First-principles data

1. β-germanium(IV) nitride, started as P63: DFT (PBE) (remark: doubtful) E_f 0.0 eV per atom [experimental value: Ge3N4 (phase not stated): formation enthalpy = -65.3 kJ/mol (298 K)]
2. RbLaSn₂S₆ (space group P4/mmm, No. 123): DFT (r2SCAN) near-Fermi-level density of states (DOS, window half-width ≈ 0.2 eV) 0.150 states/eV per atom
3. AgMgAuSn (space group F-43m, No. 216), at 4.5 GPa: rev-vdW-DF2 near-Fermi-level density of states (DOS, window half-width ≈ 0.2 eV) 0.302 states/eV per atom, ⟨v_F⟩ 8.910 10⁵ m/s
4. ordered Sn₀.₅Ge₀.₅ (space group C2/m, No. 12), +1.5% biaxial strain in the (001) plane: optB86b-vdW electronic DOS g(E_F) 0.535 states/eV per atom, strain energy per atom 3.606 meV per atom, mean biaxial stress (tension positive) 1.599 GPa